[GFN1-xTB (tight binding)] GaAl4P5 (I-4m2): elastic stiffness constant C44 = 48.20 GPa, Voigt-Reuss-Hill Poisson ratio ν_VRH = 0.266, empirically estimated Vickers hardness = 5.657 GPa, longitudinal sound velocity vl (polycrystalline) = 6.782 km/s, S-wave velocity of the polycrystalline material = 3.831 km/s, elastic Debye temperature θD = 455.3 K
[SevenNet-0 (machine-learned potential)] Ni₁₂AlSb₃ (P4/mmm): elastic stiffness constant C44 = 56.14 GPa, Voigt-Reuss-Hill Poisson ratio ν_VRH = 0.370, longitudinal sound velocity vl (polycrystalline) = 5.138 km/s, S-wave velocity of the polycrystalline material = 2.331 km/s, elastic Debye temperature θD = 337.1 K
[SevenNet-0 (machine-learned potential)] Cs₅KSb₂ (P6̄m2): elastic stiffness constant C44 = 4.12 GPa, Voigt-Reuss-Hill Poisson ratio ν_VRH = 0.298, longitudinal sound velocity vl (polycrystalline) = 2.139 km/s, S-wave velocity of the polycrystalline material = 1.147 km/s, elastic Debye temperature θD = 100.6 K
[PET-OMat-S (machine-learned potential)] Ti₅CoZn₄ (P4/mmm): elastic stiffness constant C44 = 48.87 GPa, Voigt-Reuss-Hill Poisson ratio ν_VRH = 0.367, longitudinal sound velocity vl (polycrystalline) = 5.159 km/s, S-wave velocity of the polycrystalline material = 2.366 km/s, elastic Debye temperature θD = 321.3 K
[EAM (force field)] Ti₃Ni₁₃ (P6̄m2): elastic stiffness constant C44 = 48.46 GPa, Voigt-Reuss-Hill Poisson ratio ν_VRH = 0.320, longitudinal sound velocity vl (polycrystalline) = 5.387 km/s, S-wave velocity of the polycrystalline material = 2.773 km/s, elastic Debye temperature θD = 404.9 K
[PET-OMAD-S (machine-learned potential)] CuCdHgGaTe₄ (I4̄): elastic stiffness constant C44 = 24.22 GPa, Voigt-Reuss-Hill Poisson ratio ν_VRH = 0.339, longitudinal sound velocity vl (polycrystalline) = 3.254 km/s, S-wave velocity of the polycrystalline material = 1.607 km/s, elastic Debye temperature θD = 171.9 K
[PBEsol] YbLa₂O₄I (P4/mmm): elastic stiffness constant C44 = 15.36 GPa, Voigt-Reuss-Hill Poisson ratio ν_VRH = 0.285, longitudinal sound velocity vl (polycrystalline) = 3.663 km/s, S-wave velocity of the polycrystalline material = 2.009 km/s, elastic Debye temperature θD = 249.3 K
[MACE-MPA-0 (machine-learned potential)] InGa₅P₂Sb₄ (P3m1): elastic stiffness constant C44 = 21.72 GPa, Voigt-Reuss-Hill Poisson ratio ν_VRH = 0.298, empirically estimated Vickers hardness = 3.728 GPa, longitudinal sound velocity vl (polycrystalline) = 4.128 km/s, S-wave velocity of the polycrystalline material = 2.214 km/s, elastic Debye temperature θD = 242.9 K
[SevenNet-l3i5 (machine-learned potential)] TiW₂AlC₂ (P6₃/mmc): elastic stiffness constant C44 = 76.08 GPa, Voigt-Reuss-Hill Poisson ratio ν_VRH = 0.330, longitudinal sound velocity vl (polycrystalline) = 5.567 km/s, S-wave velocity of the polycrystalline material = 2.802 km/s, elastic Debye temperature θD = 403.4 K
[HSE06] Ti₂N₂S (P3̄m1): elastic stiffness constant C44 = 110.3 GPa, Voigt-Reuss-Hill Poisson ratio ν_VRH = 0.292, longitudinal sound velocity vl (polycrystalline) = 8.439 km/s, S-wave velocity of the polycrystalline material = 4.574 km/s, elastic Debye temperature θD = 665.0 K
[MACE-MPA-0 (machine-learned potential)] SnSiFe₆Ge₄ (P6/mmm): elastic stiffness constant C44 = 59.29 GPa, Voigt-Reuss-Hill Poisson ratio ν_VRH = 0.255, longitudinal sound velocity vl (polycrystalline) = 5.560 km/s, S-wave velocity of the polycrystalline material = 3.187 km/s, elastic Debye temperature θD = 430.4 K
[MACE-MPA-0 (machine-learned potential)] Ti₃MoIr₂ (P3̄m1): elastic stiffness constant C44 = 94.31 GPa, Voigt-Reuss-Hill Poisson ratio ν_VRH = 0.327, longitudinal sound velocity vl (polycrystalline) = 5.418 km/s, S-wave velocity of the polycrystalline material = 2.748 km/s, elastic Debye temperature θD = 371.5 K